First-principles data

| Crystal | Theory | Shortest bond from adsorbate Rh to surface Rh [angstrom] | Shortest C–Rh bond length between adsorbate and surface [angstrom] | Length of the longest Rh-C bond within the adsorbed species [angstrom] | Maximum C-C bond length within the adsorbate [angstrom] | C–O bond distance in the adsorbate [angstrom] |
|---|---|---|---|---|---|---|
| Rh(CH2CHCH)(CO)2 adsorbed on Rh(211) | rev-vdW-DF2 | 2.68 | 2.01 | 2.29 | 1.46 | 1.18 |